Computed values

Cu₂O (No. 224)
functional: r²SCAN
lattice constant a: 4.258 Å
experimental value: a = 4.26 Å (cubic)

VWS₂Se₂ (No. 6), Sᵢ⁰, 24-atom supercell
functional: r²SCAN
density of states within about 0.4 eV of the Fermi level: 0.243 states/eV per atom
spin polarisation near the Fermi level: -27.93 %
net spin moment of the cell: 3.605 μB
largest spin moment on one atom: 0.953 μB

ZnSr₂O₃ (No. 15)
functional: HSE06
formation energy: -2.37 eV/atom

Nb₃Te (No. 223), Mg(Nb), substituted fraction x = 1/24
functional: optB88-vdW
remark: doubtful: it includes the strain energy of another functional's geometry
substitution energy: 1.54 eV

VCr2Mn3 (P4/mmm)
functional: r²SCAN
remark: doubtful: a missing or small moment may come from starting with too little spin, or none
density of states within about 0.4 eV of the Fermi level: 1.194 states/eV per atom

Ca₂K₂PAs (No. 99), Ge(As), substituted fraction x = 1/4
functional: r²SCAN
substitution energy: 2.67 eV

LuLaCs₂S₄ (No. 164), Sr(La), substituted fraction x = 1/4
functional: r²SCAN
lattice constant a: 4.159 Å
lattice constant c: 16.18 Å
mean distance from the doped site to its 6 nearest neighbours: 2.955 Å
change in volume per atom: 0.022 %

Cu2SnS3 (Cmc21), (100) surface, 11.4 Å film
functional: PBEsol+D3(BJ)
remark: doubtful: it includes the strain energy of another functional's geometry
surface energy: 0.70 J/m2

Hf2Pd2Cu2InGa (P-4m2), neutral N interstitial, 32-atom cell
functional: HSEsol
density of states within about 0.4 eV of the Fermi level: 0.249 states/eV per atom

Y₄SrSe₅ (No. 166), Lu(Y) (site 2 of 2), 6.25% Lu doping
functional: HSE12
density of states within about 0.4 eV of the Fermi level: 0.322 states/eV per atom

Ni4Zn, (110) film, about 12 Å thick ({210} on the underlying cubic axes), with Pt for the outermost Ni
functional: PBEsol+DMFT
largest lasting moment of a d shell in the paramagnet: 0.454 μB
largest instantaneous moment of a d shell: 1.025 μB
mass enhancement of the quasiparticles: 2.087

Ge5Si3C6 (P1), neutral Ge interstitial, 28-atom cell
functional: HSE06
density of states within about 0.4 eV of the Fermi level: 0.074 states/eV per atom

AlB2-type CrB₂(10-11) surface, film thickness 5.8 Å
functional: r²SCAN
remark: doubtful
work function: 4.95 eV
experimental value: CrB2 (P6/mmm): work function 3.36 eV (probably effective work function, thermionic emission)

SrIrSi (P4/nmm), (100) surface, 8.2 Å film
functional: HSE06
density of states within about 0.2 eV of the Fermi level: 0.428 states/eV per atom

Sb₆S₄Se₂Te₃, S(Se)⁰ (3-fold site) in a sheet, 30-atom supercell
functional: LDA
remark: doubtful
electron affinity: 4.67 eV

Sc₃PTe(010) surface (No. 11), film thickness 3.9 Å
functional: r²SCAN
mean distance to the nearest neighbour: 2.709 Å
distance between the film's outermost nuclei: 3.357 Å
shortest distance between two atoms: 2.529 Å

211 MAX phase AlV₂C, Cu(V), substituted fraction x = 1/16
functional: rMS-RPBEl
remark: doubtful: it includes the strain energy of another functional's geometry
substitution energy: 2.51 eV

Ga4Al4As7Sb (Cm), Si substituting for Al (site 4 of 4), 1 in 8
functional: r²SCAN
lattice constant a: 26.41 Å
lattice constant b: 4.093 Å
lattice constant c: 6.992 Å
mean distance from the doped site to its 4 nearest neighbours: 2.429 Å
change in volume per atom: -0.002 %

rhombohedral V₂O₃
functional: HSE12
magnetic moment: 0.80 μB/atom

SnPbSe₂ (No. 10), S(Se) (site 4 of 4), substituted fraction x = 1/16
functional: SevenNet-0 (machine-learned potential)
substitution energy: 0.07 eV

ScNiSi3 (Cmmm)
functional: SevenNet-0 (machine-learned potential)
formation energy: -0.65 eV/atom

MoCuO₄(110) surface (No. 63), film thickness 14.4 Å
functional: HISS
ionization potential: 6.69 eV

Au2Ag (Pnma), (100) surface, 11.6 Å film
functional: r²SCAN
remark: doubtful: the k-mesh, or the interpolation on it, may be too coarse
work function: 4.61 eV

SnMnSe₄ (No. 10), sheet, 3-layer slab
functional: TASK
density of states within about 0.2 eV of the Fermi level: 0.136 states/eV per atom
spin polarisation near the Fermi level: 89.62 %
largest spin moment on one atom: 3.751 μB

InGa2Al4N7 (R3m), Se substituting for N (site 5 of 7), 1 in 21
functional: vdW-DF3-opt1
remark: doubtful: it includes the strain energy of another functional's geometry
substitution energy: 3.72 eV

Ge6Si3C (Cm), Sn substituting for Ge (site 3 of 6), 1 in 18
functional: HSE06
density of states within about 0.4 eV of the Fermi level: 0.041 states/eV per atom

SnZrS₄ (No. 31), Mo(Sn), substituted fraction x = 1/4
functional: rev-vdW-DF2
substitution energy: -0.56 eV

Al₂GaB₂P₃N₂ (No. 44)
functional: r²SCAN
volume: 13.2 Å³/atom

Zr₈La (No. 139), Heᵢ⁰, Zr-rich limit, 27-atom supercell
functional: r²SCAN+SOC
remark: doubtful: it includes the strain energy of another functional's geometry
formation energy: 2.37 eV

Ti4CoPd (P4/mmm)
functional: MACE-MPA-0 (machine-learned potential)
remark: doubtful: it relaxed to a cell whose proportions differ from the given one's by over 8%
formation energy: -0.37 eV/atom

Al₄In₂PSb₅ (No. 1), V(In)⁰ (next to 1 P and 3 Sb), 24-atom supercell
functional: r²SCAN
calculated widest gap near the Fermi level: 0.474 eV
calculated gap between filled and empty levels: 0.000 eV

Al₇As₃Sb₄ (No. 160), Sb(As)⁰ (site 2 of 3), supercell size: 42 atoms, reference: pure elements
functional: LDA
remark: doubtful: it includes the strain energy of another functional's geometry
formation energy: 0.35 eV